cubic Y2O3 in Ia-3, Si on Y's site next to interstitial O, charge -1, on the Y site with 6 O at 2.25 to 2.33 Å / r2SCAN (remark: such values missed their lab check, which had only other elements) / initial-state Y 3d binding-energy shift from the perfect crystal (one atom 4.6 Å from the defect's centre): -0.52 eV